Calculated properties

layered hexagonal (held flat) AlN with Ca on 4.17% of the cation sites and O on 4.17% of the anion sites, stress-free, one quasi-random Al46Ca2N46O2 cell; GGA-PBEsol (remark: not checked against measurements); lattice constant a: 3.321 Å; lattice constant c: 4.195 Å
CH₃Cl adsorbed on hydroxylated α-cristobalite SiO₂(101) with 4.9 single Si–OH groups per nm², 0.61 intact molecules per nm²; RPBE-D3//r2SCAN+rVV10 (remark: the same calculation in r2SCAN+rVV10 missed its lab check); adsorption energy (negative if bound): -0.35 eV
gaseous Al2(NiPr2)2H4, from the crystal with space group C2/c, 2 formula units per primitive cell; rev-vdW-DF2; dipole moment: 0.00 D; lowest harmonic wavenumber: 11 cm-1; mean Al-N bond length: 1.986 Å
reaction TiCpCl2* + AlH(CH3)2Cl* → Ti(CH3)CpCl2* + AlH(CH3)Cl* on Al-terminated γ-TiAl(110); RPBE//rev-vdW-DF2 (remark: this method puts whole depositions too far uphill; may include the slab's own magnetism; a bond is so stretched that an adsorbate may be little more than its pieces); reaction energy (each species adsorbed separately): 0.65 eV
amorphous Al2O3 with 7.2 OH per nm², carrying the product of O-H* + RuO4 → O-RuO3(OH)*, H2 adsorbed, slab cell with a surface area of 1.11 nm²; optB88-vdW//r2SCAN+rVV10 (remark: not checked against measurements; one patch of a glass that a learned potential made; the slab has a lower form); molecular adsorption energy (negative if bound): -0.14 eV
Rh₂Si (space group No. 62), structure optimized with r2SCAN, axes chosen so that c > a > b; PBEsol + Boltzmann transport with a constant mean free path (remark: the same calculation in r2SCAN missed its lab check); ordinary weak-field Hall coefficient at 295 K (negative if electron-like) (field along a): 0.241 ×10⁻¹⁰ m³/C; ordinary weak-field Hall coefficient at 295 K (negative if electron-like) (field along b): -2.10 ×10⁻¹⁰ m³/C; ordinary weak-field Hall coefficient at 295 K (negative if electron-like) (field along c): -3.46 ×10⁻¹⁰ m³/C; ordinary weak-field Hall coefficient at 295 K (negative if electron-like) (averaged over directions): -1.77 ×10⁻¹⁰ m³/C
gas-phase reaction ZrEtCl3 → ZrHCl3 + C2H4; ωB97M-V//PBE0-D3(BJ) (remark: not checked against measurements; the saddle lies below the separated products); activation enthalpy at 298 K (one step): 117.4 kJ/mol; Gibbs energy of activation at 298 K and 1 bar (one step): 123 kJ/mol; Gibbs energy of activation at 500 K and 1 bar (one step): 126 kJ/mol; Gibbs energy of activation at 700 K and 1 bar (one step): 129 kJ/mol
clean NiSi(010) surface (indexed in Pnma with b as the shortest axis), Al atom (bonded to 3 C, and to 2 Ni of the surface) of intact adsorbed AlMe3, adsorbed at a surface density of 0.89 × 10¹⁴ per cm²; r2SCAN on r2SCAN+rVV10 geometries (remark: the thin slab distorts; the surface is metastable, as it has a lower form; at best metastable, as a reacted form is lower); Bader charge of Al (ground state): 2.18 e; Bader charge of Al (with the core hole, counting its charge): 1.67 e; adsorbate's gain of Bader electrons with the core hole (which overstates the charge transfer): 1.13
4H-SiC (space group P63mc), P on Si's site next to a vacancy of C, 4H polytype, charge 0, spin 1/2, on the quasi-cubic site of C and the quasi-cubic site of Si, about Cs symmetry, nucleus: C with 1 P at 1.86 Å and 3 Si at 1.89 to 1.91 Å, 4.78 Å from the atom with the most spin; r2SCAN on HSE06 geometries; net spin on the atom (in its Voronoi cell): 0.020 electrons
hydroxylated monoclinic ZrO₂(1̄11) with 4.5 bridging OH nm⁻², MoO2Cl2 adsorbed, 1.33 nm² periodic slab, gas held at 10 Pa; transition-state theory on rev-vdW-DF2//r2SCAN+rVV10 (remark: not checked against measurements; includes a rearrangement of the surface); log10 of the equilibrium fractional coverage by the intact molecule, ignoring reactions (250 °C): 0.0
V_O + 2 F near the amorphous SiO₂/amorphous InGaZnO₄ interface, model 2, in the amorphous SiO₂, 1.8 Å away from interface 2; HSE06 (remark: one site in one model; not checked against measurements); passivation reaction energy (negative if exothermic) exchanging atoms with F2 molecules (Fermi level at mid-gap of amorphous InGaZnO4): -5.02 eV; passivation reaction energy (negative if exothermic) from 2 HF, releasing H2 (Fermi level at mid-gap of amorphous InGaZnO4): 0.79 eV
gaseous [Cu(OEt)]2; ωB97M-V//PBE0-D3(BJ); ground-state spin multiplicity: 1
fully oxygen-covered TiN(111), with the O adatoms extending the N sublattice and a third of them carrying H, F atom (in F4S, which has no bond to the surface; bonded to S; accepting an H bond from O; one of 2 alike) of reacted SF6 (split into F4S (with no bond to the surface) and 2 × F (on Ti)), adsorbed at a surface density of 1.08 × 10¹⁴ per cm²; r2SCAN ΔSCF on r2SCAN+rVV10 geometries (remark: not checked against measurements; an idealized termination; other products may be lower; a charge-transfer final state, so the main line may lie higher); core-level F 1s binding-energy shift (relative to F bonded to S in gaseous SF6, after adding the adsorbate-free surface's work function): -5.93 eV; final-state (screening) part of the F 1s shift (relative to F bonded to S in gaseous SF6, after adding the adsorbate-free surface's work function): -3.05 eV
GaN (space group P63mc), In on Ga's site at the threading screw (c-type) dislocation, Burgers vector [0001], line along [0001], lowest core structure found, one defect per 10.4 Å of line; HSE06 on r2SCAN geometries (remark: the same calculation in r2SCAN missed its lab check in Si); binding energy to the dislocation (positive if they attract, Fermi level 1.36 eV above the valence band): 0.65 eV; binding energy to the dislocation (positive if they attract, Fermi level 3.07 eV above the valence band): 0.65 eV
amorphous SiO₂ with one added Pb atom, E_F at midgap; DD-PBE0 on r2SCAN geometries (remark: not checked against measurements; a learned potential made the glass); most stable charge state: 1 e
bare anatase TiO2(101), etch step *TiBr + HBr(g) → *TiBr-Br + H (on 1 O) (HBr splitting its H-Br bond; once the site has reacted with 1 HBr), 1.16 nm² cell; r2SCAN+rVV10 (remark: not checked against measurements; no saddle was found; the barrier from the intact adsorbed state is unknown); activation barrier (from the start of the path): 0.00 eV
the aqueous reaction H2O + SiH2(OH)(PH2) → SiH2(OH)2 + PH3, undissociated molecules at 1 mol/L in pure water, no explicit solvent; PBE0-D3(BJ)/SMD//B3LYP-D4 (remark: checked against only a few measurements); Gibbs energy of reaction at 25 °C: -72.6 kJ/mol
reactant complex of the gas-phase oxidative addition MoCp(CO)(NO) + H2O → MoHCp(OH)(CO)(NO), S = 0; ωB97X-D3(BJ) (ωB97X-V for some structures); entropy at 298 K and 1 bar relative to the separated reactants: -140.7 J/(mol K)
the gas-phase dissociative electron attachment e⁻ + MoCpMe(CO) → MoCpMe⁻ + CO; ωB97M-V//ωB97X-D3(BJ) (remark: not checked against measurements; a ground state's spin is unsure); thermochemical threshold energy at 0 K: 0.96 eV
BPSG dielectric containing three boron and two phosphorus atoms per 14 silicon atoms (represented by Si₂₈B₆P₄O₇₅), one CH4 molecule, energetically preferred site in one glass model, centered 3.03 Å from the nearest atom of the unperturbed network, closest approach H–O at 2.47 Å; PBE0-D3(BJ) on r2SCAN+rVV10 geometries (remark: not checked against measurements; the glass is a bond-switching model); solution energy (from the free gas, negative if bound): -0.29 eV
single gas-phase pair of neutral Si atoms, lowest state found, head-on (180° c.m. scattering), c.m. energies; scalar-relativistic MP2 (remark: not checked against measurements); distance of closest approach (at 1 eV): 1.617 Å; distance of closest approach (at 3 eV): 1.539 Å; distance of closest approach (at 10 eV): 1.373 Å; distance of closest approach (at 30 eV): 1.135 Å; distance of closest approach (at 100 eV): 0.833 Å; distance of closest approach (at 300 eV): 0.606 Å
atomic F adsorbed on Si(111), with one F on each top Si atom, coverage 0.87 per nm²; r2SCAN+rVV10 in VASP (remark: not checked against measurements; an idealized termination; a bond of the surface opens); adsorption energy (negative if bound): -3.51 eV; adsorption energy (against half a free F2 molecule): -2.66 eV
adsorbate-free Ru(0001), C atom (bonded to 2 H, N and C; C-N 1.47 Å, C-C 1.52 Å; one of 3 alike) of intact adsorbed Hf(NEtMe)4, adsorbed at a surface density of 0.63 × 10¹⁴ per cm²; RPBE ΔSCF on r2SCAN+rVV10 geometries (remark: not checked against measurements); core-level C 1s binding-energy shift (relative to C bonded to 2 H, N and C in gaseous Hf(NEtMe)4, after adding the adsorbate-free surface's work function): -0.52 eV
tetragonal (P42/nmc) HfO₂:Gd with Gd at a cation-site fraction of 6.25% and compensating V_O at an O-site fraction of 1.56%, film constrained in plane to the (001) net of the polar phase, biaxially strained by -3%, own lowest-energy orientation, alloy modeled by one Hf₃₀Gd₂O₆₃ SQS; LDA (remark: not checked against measurements); mean optical permittivity: 5.19
a-InGaZnO₄ model prepared by cooling at 270 K/ps, O atom (bonded to 2 In and 2 Ga at 1.90 to 2.30 Å), defect-free quenched configuration #5; r²SCAN (remark: such values missed their lab check; a learned potential made the glass); quadrupole coupling C_Q of ¹⁷O: -1.22 MHz; field-gradient asymmetry η: 0.32
amorphous HfO₂ film surface with an areal OH density of 6.7/nm², reaction Hf(NMe2)4 → HfC8H24N4(H)* (in which the surface's O-H bond parts, with what it took from the surface in brackets; Hf(NMe2)4 = tetrakis(dimethylamido)hafnium) at a full inhibitor layer of 3-hexyne (bound by hexyne + H* → C6H11*; 2.5 per nm²), slab cell with a surface area of 1.19 nm²; r2SCAN+rVV10 (remark: not checked against measurements; one patch of a glass that a learned potential made); transition-state energy (relative to the separated reactants): 0.22 eV; activation barrier (from the adsorbed state): 0.99 eV; shift of the transition-state energy by the inhibitor (inhibited less uninhibited surface, each at its best site): 2.67 eV
gas-phase EI fragmentation IrOCl₂ + e⁻ → [IrOCl]⁺ + Cl + 2e⁻; r2SCAN-D4//ωB97X-D3(BJ) (remark: not checked against measurements); thermochemical threshold energy at 0 K: 13.24 eV
c-indium sesquioxide, Os-on-In substitution, most favourable atomic arrangement for each defect charge; DD-r2SCAN (remark: not checked against measurements); relaxation volume (charge +1, Fermi level at the valence band top): -4.7 Å³; relaxation volume (charge +1, Fermi level at the conduction band bottom): 1.0 Å³
CsCl-type LuHg (space group Pm-3m); r²SCAN; lattice constant a: 3.618 Å [measured: a = 3.607 Å (CsCl type, 298 K)]
aqueous conversion of [Cu(C3H5O3)(H2O)4]⁺ (octahedral, doublet, ligand bound by 1 alcohol OH and 1 carboxyl O, protonated at coordinated alcohol O) to [Cu(C3H5O3)(H2O)2]⁺ (square planar, doublet, ligand bound by 1 alcohol OH and 1 carboxyl O, protonated at coordinated alcohol O), balanced by liquid water; ligand, in any protonation state: L-lactate; LC-ωPBE-D3(BJ)/SMD//B3LYP-D4 with no outer waters (remark: not checked against measurements); standard Gibbs energy change at 25 °C: -1.6 kJ/mol
a-InGaZnO (In:Ga:Zn = 2:1:1), O atom (bonded to 1 In and 2 Ga; 3.60 Å from the defect) at interstitial H (charge +1; as a hydroxyl; nearest metals Ga at 2.5 Å, In at 2.6 Å, In at 2.6 Å, Zn at 2.8 Å and In at 2.9 Å); r²SCAN (remark: such values missed their lab check; a learned potential made the glass); quadrupole coupling C_Q of ¹⁷O: 5.00 MHz; field-gradient asymmetry η: 0.44
Ca and Hf co-doped wurtzite Al₀.₇₅Sc₀.₂₅N (2.08% and 2.08% of cation sites, respectively), no applied stress, one SQS realization with cell contents Al₃₄Sc₁₂HfCaN₄₈; r2SCAN+rVV10; mean Bader charge of Al: 2.49 e; mean Bader charge of Sc: 1.88 e; mean Bader charge of Ca: 1.42 e; mean Bader charge of Hf: 2.35 e; mean Bader charge of N: -2.32 e